r2SCAN+rVV10 gives the added Ru atom (originally bonded to 3 Ru) carrying 3 acac on Ru(0001) with an adatom (1.57 nm² cell) (remark: crowded by its periodic images; its electronic state is in doubt) a Bader charge of the Ru atom of 0.94 e, a total Bader charge of the ligands of -2.45 e, an outward displacement of the Ru atom of 0.44 Å, a length of the Ru atom's shortest bond to the surface of 2.44 Å and a number of the Ru atom's remaining bonds to the surface of 3.
DFT (r2SCAN) gives Ru incorporated on the Al sublattice (RuAl) in CuAu-I GaAlAs$_{2}$ (ordered alloy) a Bader charge of the Ru atom (defect charge +1) of 0.14 e, a Bader charge of the Ru atom (defect charge 0) of 0.12 e and a Bader charge of the Ru atom (defect charge -2) of 0.05 e.
r2SCAN+rVV10 predicts that Ru incorporated on the Cd sublattice (RuCd) in greenockite (cadmium sulfide) has a Bader charge of the Ru atom (defect charge +2) of 0.86 e, a Bader charge of the Ru atom (defect charge +1) of 0.80 e and a Bader charge of the Ru atom (defect charge -1) of 0.53 e.
DFT (r2SCAN) gives a Ru interstitial ($\mathrm{Ru_{i}}$) in cubic calcium fluoride a Bader charge of the Ru atom (defect charge -3) of -1.53 e and a Bader charge of the Ru atom (defect charge -4) of -2.11 e.
r2SCAN+rVV10 gives Ru incorporated on the Cd sublattice (RuCd) in wurtzite cadmium selenide (remark: this charge state isn't settled) a Bader charge of the Ru atom (defect charge 0) of 0.66 e.
DFT (r2SCAN) predicts that Ru incorporated on the Li sublattice (RuLi) in rhombohedral lithium niobate (space group R3c) has a Bader charge of the Ru atom (defect charge +7) of 2.49 e, a Bader charge of the Ru atom (defect charge +6) of 2.39 e, a Bader charge of the Ru atom (defect charge +5) of 2.27 e, a Bader charge of the Ru atom (defect charge +4) of 2.16 e, a Bader charge of the Ru atom (defect charge +3) of 1.90 e and a Bader charge of the Ru atom (defect charge +2) of 1.58 e.
DFT (r2SCAN) gives Ru incorporated on the Hf sublattice (RuHf) in m-hafnium oxide a Bader charge of the Ru atom (defect charge +3) of 2.30 e, a Bader charge of the Ru atom (defect charge +2) of 2.23 e, a Bader charge of the Ru atom (defect charge +1) of 2.15 e, a Bader charge of the Ru atom (defect charge 0) of 1.88 e, a Bader charge of the Ru atom (defect charge -1) of 1.56 e and a Bader charge of the Ru atom (defect charge -2) of 1.17 e.
r2SCAN+rVV10 predicts that a Ru interstitial ($\mathrm{Ru_{i}}$) in cubic zinc telluride (remark: this charge state isn't settled) has a Bader charge of the Ru atom (defect charge +1) of 0.06 e.
r2SCAN+rVV10 gives a Ru interstitial ($\mathrm{Ru_{i}}$) in zinc-blende indium phosphide (remark: this charge state isn't settled) a Bader charge of the Ru atom (defect charge +2) of 0.01 e and a Bader charge of the Ru atom (defect charge +1) of 0.07 e.
DFT (r2SCAN) predicts that a Ru interstitial ($\mathrm{Ru_{i}}$) in tetragonal barium titanate (remark: the perfect host is probably unstable at 0 K) has a Bader charge of the Ru atom (defect charge +4) of 1.61 e, a Bader charge of the Ru atom (defect charge +3) of 1.36 e, a Bader charge of the Ru atom (defect charge +2) of 1.03 e, a Bader charge of the Ru atom (defect charge +1) of 0.72 e and a Bader charge of the Ru atom (defect charge 0) of 0.46 e.
DFT (r2SCAN) predicts that Ru incorporated on the Be sublattice (RuBe) in α-beryllium oxide has a Bader charge of the Ru atom (defect charge -3) of -0.81 e and a Bader charge of the Ru atom (defect charge -4) of -1.57 e.